{"formula": "ordinary carbon-carbon bond near the boundary between SiO2 and the polar faces of the 4H polytype of SiC (model 4)", "case": "1.1 Å into the 4H-SiC from interface 1, the Si face, (0001), of 4H-SiC against SiO2, total charge +1, reaction: among the atoms of C-H-C, a step that breaks C-H and forms C-C and O-H", "xc": "r2SCAN + harmonic transition-state theory", "remark": "one path at one site in one model; a more direct path may be much lower; the products have a lower arrangement; only H's modes are counted; no tunnelling; not checked against measurements", "hydrogen/deuterium rate ratio of the back reaction at 125 °C": 3.6}